Calculated properties

We ran AM05 on monoclinic HfSn3S6Se2 in C2/m and found that its computed smallest direct gap is 0.456 eV.

When hexagonal ZrSiO4 (zirconium orthosilicate) in P63mc is calculated with DD-RSH-CAM, the computed smallest direct gap is 9.313 eV.

We ran DFT (PBEsol) on rhombohedral ZnAlAsSe in R3m (-1.5% biaxial strain parallel to (0001), zero out-of-plane strain) and found that its computed smallest direct gap is 1.408 eV.

When rhombohedral ZnHgTi2O6 in R3 (uniaxial strain ε = +1.2% along [0001]) is calculated with hybrid DFT (HSE06), the computed smallest direct gap is 4.022 eV.

When cubic NaLiSe in F-43m is calculated with DFT (PBEsol), the computed smallest direct gap is 2.487 eV.

We ran DD-r²SCANH on tetragonal MgZnS2 in I41/amd and found that its computed smallest direct gap is 2.674 eV.

When 4H-SiC in P63mc (-1% biaxial strain in the (11-20) plane) is calculated with DD-r²SCANH, the computed smallest direct gap is 4.694 eV. When unstrained SiC (3C, F-43m) is measured, the smallest direct gap is 6.0 eV (298 K).

When Li2HgPbO4 in I-42m is calculated with GW (G₀W₀@HSE06), the computed smallest direct gap is 2.118 eV.

When monoclinic Rh4As4Te3S in Cm (fixed Rh4As4Se3S cell) is calculated with HISS (remark: doubtful), the computed smallest direct gap is 0.690 eV.

We ran HISS on rhombohedral SrIn2SnO6 in R3 and found that its computed smallest direct gap is 4.050 eV.

We ran hybrid DFT (HSE06) on tetragonal AgCuHgGeSe4 in I-4 (+0.5% isotropic strain within the (100) plane) and found that its computed smallest direct gap is 0.408 eV.

We ran hybrid DFT (HSE06) on MgHgSn2As3P in P1 and found that its computed smallest direct gap is 0.627 eV.

When trigonal Cs2Mg2Si2O7 in P-31m is calculated with evGW@r²SCAN, the computed smallest direct gap is 7.816 eV.

When tetragonal NaMgSb in P4/nmm is calculated with DFT (r2SCAN), the computed smallest direct gap is 1.627 eV.

When monoclinic Ag2ZnSiO4 in Pc (uniaxial strain ε = -1% along [001]) is calculated with DFT (r2SCAN), the computed smallest direct gap is 1.137 eV.

When wurtzite cadmium(II) sulfide (at a pressure of 1.5 GPa) is calculated with DD-r²SCANH, the computed smallest direct gap is 2.620 eV. When CdS (greenockite, P63mc) at ambient pressure is measured, the band gap is 2.4 eV.